Within scalar-relativistic MP2, an isolated pair of neutral C and Fe atoms (lowest electronic state found, relative to the separate atoms) (remark: not checked against measurements) is found to have an interaction energy (0.8 Å apart) of 47.09 eV.

Within scalar-relativistic PBE0, an isolated neutral Zr–Re atom pair (state: lowest found, energy reference: free atoms) (remark: not checked against measurements) is found to have an interaction energy (0.35 Å apart) of 10086.0 eV, an interaction energy (0.4 Å apart) of 6925.4 eV, an interaction energy (0.45 Å apart) of 4859.2 eV, an interaction energy (0.5 Å apart) of 3428.3 eV, an interaction energy (0.6 Å apart) of 1810.1 eV and an interaction energy (0.7 Å apart) of 1033.7 eV.

Within scalar-relativistic r2SCAN, an isolated neutral Ag–Bi atom pair (state: lowest found, energy reference: free atoms) (remark: not checked against measurements; lacks spin-orbit coupling, which matters here) is found to have an interaction energy (2 Å apart) of 2.534 eV, an interaction energy (2.2 Å apart) of -0.210 eV and an interaction energy (2.4 Å apart) of -1.278 eV.

Within scalar-relativistic r2SCAN, an isolated neutral Cr–Tc atom pair (state: lowest found, energy reference: free atoms) (remark: not checked against measurements) is found to have an interaction energy (0.25 Å apart) of 10538.4 eV, an interaction energy (0.3 Å apart) of 6926.8 eV, an interaction energy (0.35 Å apart) of 4622.3 eV, an interaction energy (0.4 Å apart) of 3220.7 eV, an interaction energy (0.45 Å apart) of 2311.3 eV and an interaction energy (0.5 Å apart) of 1693.4 eV.

an isolated neutral In–Ba atom pair (state: lowest found, energy reference: free atoms) was studied in scalar-relativistic CCSD(T) (remark: not checked against measurements), where its interaction energy (0.45 Å apart) equals 4953.2 eV, its interaction energy (0.5 Å apart) equals 3654.0 eV, its interaction energy (0.6 Å apart) equals 2041.2 eV, its interaction energy (0.7 Å apart) equals 1208.5 eV, its interaction energy (0.8 Å apart) equals 765.2 eV and its interaction energy (0.9 Å apart) equals 485.2 eV.

Within scalar-relativistic MP2, an isolated neutral He–Cl atom pair (state: lowest found, energy reference: free atoms) (remark: not checked against measurements) is found to have an interaction energy (2 Å apart) of 0.367 eV, an interaction energy (2.2 Å apart) of 0.163 eV, an interaction energy (2.4 Å apart) of 0.065 eV and an interaction energy (2.6 Å apart) of 0.022 eV.

Within scalar-relativistic PBE0, an isolated neutral Mo–Lu atom pair (state: lowest found, energy reference: free atoms) (remark: not checked against measurements) is found to have an interaction energy (1.4 Å apart) of 29.26 eV, an interaction energy (1.5 Å apart) of 17.37 eV, an interaction energy (1.6 Å apart) of 10.07 eV, an interaction energy (1.8 Å apart) of 2.657 eV, an interaction energy (2 Å apart) of -0.070 eV and an interaction energy (2.2 Å apart) of -0.919 eV.

Within scalar-relativistic MP2, an isolated pair of neutral Ne and Rh atoms (lowest electronic state found, relative to the separate atoms) (remark: not checked against measurements; less sure, as one determinant describes the pair poorly) is found to have an interaction energy (0.9 Å apart) of 110.7 eV, an interaction energy (1.6 Å apart) of 4.599 eV and an interaction energy (1.8 Å apart) of 1.770 eV.

Within scalar-relativistic LDA, an isolated pair of neutral Cl and Kr atoms (lowest electronic state found, relative to the separate atoms) (remark: not checked against measurements) is found to have an interaction energy (0.2 Å apart) of 11250.1 eV, an interaction energy (0.25 Å apart) of 6889.5 eV, an interaction energy (0.3 Å apart) of 4480.8 eV, an interaction energy (0.35 Å apart) of 3082.7 eV, an interaction energy (0.4 Å apart) of 2222.0 eV and an interaction energy (0.45 Å apart) of 1633.1 eV.

Within scalar-relativistic LDA, an isolated neutral H–Xe atom pair (state: lowest found, energy reference: free atoms) (remark: not checked against measurements) is found to have an interaction energy (2 Å apart) of 0.277 eV, an interaction energy (2.2 Å apart) of 0.076 eV, an interaction energy (2.4 Å apart) of -0.016 eV, an interaction energy (2.6 Å apart) of -0.053 eV and an interaction energy (2.8 Å apart) of -0.062 eV.

Within scalar-relativistic r2SCAN, an isolated neutral He–Ru atom pair (state: lowest found, energy reference: free atoms) (remark: not checked against measurements) is found to have an interaction energy (0.3 Å apart) of 789.1 eV, an interaction energy (0.35 Å apart) of 554.4 eV, an interaction energy (0.4 Å apart) of 394.2 eV, an interaction energy (0.45 Å apart) of 283.9 eV, an interaction energy (0.5 Å apart) of 207.3 eV and an interaction energy (0.6 Å apart) of 115.5 eV.

an isolated pair of neutral Ge and Nb atoms (lowest electronic state found, relative to the separate atoms) was studied in scalar-relativistic r2SCAN (remark: not checked against measurements), where its interaction energy (0.3 Å apart) equals 8339.4 eV, its interaction energy (0.35 Å apart) equals 5622.7 eV, its interaction energy (0.4 Å apart) equals 3888.2 eV, its interaction energy (0.45 Å apart) equals 2786.0 eV, its interaction energy (0.5 Å apart) equals 2061.5 eV and its interaction energy (0.6 Å apart) equals 1098.3 eV.

Within scalar-relativistic Hartree-Fock, an isolated neutral Rh–Ag atom pair (state: lowest found, energy reference: free atoms) (remark: not checked against measurements) is found to have an interaction energy (0.8 Å apart) of 577.4 eV, an interaction energy (0.9 Å apart) of 347.3 eV, an interaction energy (1 Å apart) of 218.0 eV, an interaction energy (1.1 Å apart) of 141.6 eV, an interaction energy (1.2 Å apart) of 93.36 eV and an interaction energy (1.3 Å apart) of 62.44 eV.

an isolated neutral Ga–Cd atom pair (state: lowest found, energy reference: free atoms) was studied in scalar-relativistic Hartree-Fock (remark: not checked against measurements), where its interaction energy (0.7 Å apart) equals 692.2 eV, its interaction energy (0.8 Å apart) equals 428.5 eV, its interaction energy (0.9 Å apart) equals 273.2 eV, its interaction energy (1 Å apart) equals 174.4 eV, its interaction energy (1.1 Å apart) equals 109.1 eV and its interaction energy (1.2 Å apart) equals 69.11 eV.

an isolated neutral Fe–Tl atom pair (state: lowest found, energy reference: free atoms) was studied in scalar-relativistic r2SCAN (remark: not checked against measurements; lacks spin-orbit coupling, which matters here), where its interaction energy (1.6 Å apart) equals 13.83 eV, its interaction energy (1.8 Å apart) equals 5.070 eV, its interaction energy (2 Å apart) equals 1.039 eV, its interaction energy (2.2 Å apart) equals -0.769 eV and its interaction energy (2.4 Å apart) equals -1.475 eV.

an isolated pair of neutral He and La atoms (lowest electronic state found, relative to the separate atoms) was studied in scalar-relativistic r2SCAN (remark: not checked against measurements; r2SCAN's free La atom has a configuration that isn't the lowest in CCSD(T)), where its interaction energy (3.25 Å apart) equals 0.056 eV.

Within scalar-relativistic Hartree-Fock, an isolated pair of neutral Zn and In atoms (lowest electronic state found, relative to the separate atoms) (remark: not checked against measurements) is found to have an interaction energy (2.2 Å apart) of 1.601 eV, an interaction energy (2.4 Å apart) of 0.777 eV and an interaction energy (2.6 Å apart) of 0.379 eV.

Within scalar-relativistic CCSD(T), an isolated neutral Si–I atom pair (state: lowest found, energy reference: free atoms) (remark: not checked against measurements) is found to have an interaction energy (0.45 Å apart) of 1859.8 eV, an interaction energy (0.5 Å apart) of 1388.7 eV, an interaction energy (0.6 Å apart) of 830.5 eV, an interaction energy (0.7 Å apart) of 507.2 eV, an interaction energy (0.8 Å apart) of 313.3 eV and an interaction energy (0.9 Å apart) of 200.9 eV.

an isolated neutral He–Co atom pair (state: lowest found, energy reference: free atoms) was studied in scalar-relativistic LDA (remark: not checked against measurements), where its interaction energy (0.25 Å apart) equals 757.2 eV, its interaction energy (0.3 Å apart) equals 489.8 eV, its interaction energy (0.35 Å apart) equals 327.8 eV, its interaction energy (0.4 Å apart) equals 226.4 eV, its interaction energy (0.45 Å apart) equals 160.9 eV and its interaction energy (0.5 Å apart) equals 117.2 eV.

an isolated pair of neutral Ne atoms (lowest electronic state found, relative to the separate atoms) was studied in scalar-relativistic ωB97M-V (remark: the same calculation in r2SCAN missed its lab check on noble gases' repulsion below 80 eV), where its interaction energy (0.1 Å apart) equals 7649.0 eV, its interaction energy (0.125 Å apart) equals 5367.0 eV, its interaction energy (0.15 Å apart) equals 3961.0 eV, its interaction energy (0.2 Å apart) equals 2396.3 eV, its interaction energy (0.25 Å apart) equals 1570.4 eV and its interaction energy (0.3 Å apart) equals 1061.6 eV.

Within scalar-relativistic ωB97M-V, an isolated pair of neutral Na and Tl atoms (lowest electronic state found, relative to the separate atoms) (remark: not checked against measurements; lacks spin-orbit coupling, which matters here) is found to have an interaction energy (0.9 Å apart) of 181.7 eV, an interaction energy (1 Å apart) of 118.7 eV, an interaction energy (1.1 Å apart) of 76.81 eV, an interaction energy (1.2 Å apart) of 50.22 eV, an interaction energy (1.3 Å apart) of 33.33 eV and an interaction energy (1.4 Å apart) of 22.49 eV.

an isolated pair of neutral P and Ar atoms (lowest electronic state found, relative to the separate atoms) was studied in scalar-relativistic PBE0 (remark: not checked against measurements), where its interaction energy (0.15 Å apart) equals 9679.2 eV, its interaction energy (0.2 Å apart) equals 5569.0 eV, its interaction energy (0.25 Å apart) equals 3510.5 eV, its interaction energy (0.3 Å apart) equals 2398.5 eV, its interaction energy (0.35 Å apart) equals 1739.9 eV and its interaction energy (0.4 Å apart) equals 1242.5 eV.

Within scalar-relativistic Hartree-Fock, an isolated neutral Si–Br atom pair (state: lowest found, energy reference: free atoms) (remark: not checked against measurements) is found to have an interaction energy (1.1 Å apart) of 64.50 eV, an interaction energy (1.2 Å apart) of 43.06 eV, an interaction energy (1.3 Å apart) of 27.85 eV, an interaction energy (1.4 Å apart) of 17.27 eV, an interaction energy (1.5 Å apart) of 10.06 eV and an interaction energy (1.6 Å apart) of 5.226 eV.

an isolated neutral Mg–Ga atom pair (state: lowest found, energy reference: free atoms) was studied in scalar-relativistic CCSD(T) (remark: not checked against measurements), where its interaction energy (0.5 Å apart) equals 741.8 eV, its interaction energy (0.6 Å apart) equals 435.1 eV, its interaction energy (0.7 Å apart) equals 264.8 eV, its interaction energy (0.8 Å apart) equals 157.5 eV, its interaction energy (0.9 Å apart) equals 95.69 eV and its interaction energy (1 Å apart) equals 60.43 eV.

Within scalar-relativistic MP2, an isolated neutral Te–Hf atom pair (state: lowest found, energy reference: free atoms) (remark: not checked against measurements; lacks spin-orbit coupling, which matters here) is found to have an interaction energy (1.1 Å apart) of 188.6 eV, an interaction energy (1.2 Å apart) of 124.3 eV, an interaction energy (1.3 Å apart) of 82.09 eV, an interaction energy (1.4 Å apart) of 54.54 eV, an interaction energy (1.5 Å apart) of 36.34 eV and an interaction energy (1.6 Å apart) of 23.37 eV.

an isolated neutral Cd–Ba atom pair (state: lowest found, energy reference: free atoms) was studied in scalar-relativistic CCSD(T) (remark: not checked against measurements), where its interaction energy (1.8 Å apart) equals 15.43 eV, its interaction energy (2 Å apart) equals 8.599 eV, its interaction energy (2.2 Å apart) equals 5.085 eV, its interaction energy (2.4 Å apart) equals 3.131 eV, its interaction energy (2.6 Å apart) equals 1.944 eV and its interaction energy (2.8 Å apart) equals 1.276 eV.

an isolated neutral Ne–Ag atom pair (state: lowest found, energy reference: free atoms) was studied in scalar-relativistic PBE0 (remark: not checked against measurements), where its interaction energy (1.1 Å apart) equals 50.85 eV, its interaction energy (1.2 Å apart) equals 32.45 eV, its interaction energy (1.3 Å apart) equals 20.69 eV, its interaction energy (1.4 Å apart) equals 13.26 eV, its interaction energy (1.5 Å apart) equals 8.565 eV and its interaction energy (1.6 Å apart) equals 5.596 eV.

Within scalar-relativistic PBE0, an isolated neutral H–Hf atom pair (state: lowest found, energy reference: free atoms) (remark: not checked against measurements) is found to have an interaction energy (0.07 Å apart) of 7912.2 eV, an interaction energy (0.1 Å apart) of 4513.6 eV, an interaction energy (0.125 Å apart) of 3098.4 eV, an interaction energy (0.15 Å apart) of 2229.2 eV, an interaction energy (0.2 Å apart) of 1247.0 eV and an interaction energy (0.25 Å apart) of 753.9 eV.

an isolated neutral S–Zn atom pair (state: lowest found, energy reference: free atoms) was studied in scalar-relativistic MP2 (remark: not checked against measurements), where its interaction energy (1.8 Å apart) equals -0.951 eV and its interaction energy (2 Å apart) equals -1.570 eV.

an isolated neutral Sn–Os atom pair (state: lowest found, energy reference: free atoms) was studied in scalar-relativistic MP2 (remark: not checked against measurements; lacks spin-orbit coupling, which matters here), where its interaction energy (1.1 Å apart) equals 190.2 eV, its interaction energy (1.2 Å apart) equals 122.6 eV, its interaction energy (1.3 Å apart) equals 78.94 eV, its interaction energy (1.4 Å apart) equals 50.70 eV, its interaction energy (1.5 Å apart) equals 32.38 eV and its interaction energy (1.6 Å apart) equals 20.50 eV.

an isolated neutral V–Ge atom pair (state: lowest found, energy reference: free atoms) was studied in scalar-relativistic MP2 (remark: not checked against measurements), where its interaction energy (0.25 Å apart) equals 7940.5 eV, its interaction energy (0.3 Å apart) equals 5153.4 eV, its interaction energy (0.35 Å apart) equals 3540.4 eV, its interaction energy (0.4 Å apart) equals 2509.6 eV, its interaction energy (0.45 Å apart) equals 1739.7 eV and its interaction energy (0.5 Å apart) equals 1231.9 eV.

Within scalar-relativistic MP2, an isolated neutral Ne–Cr atom pair (state: lowest found, energy reference: free atoms) (remark: not checked against measurements) is found to have an interaction energy (0.125 Å apart) of 11703.2 eV, an interaction energy (0.15 Å apart) of 8490.1 eV, an interaction energy (0.2 Å apart) of 4843.8 eV, an interaction energy (0.25 Å apart) of 3017.1 eV, an interaction energy (0.3 Å apart) of 2023.5 eV and an interaction energy (0.35 Å apart) of 1429.7 eV.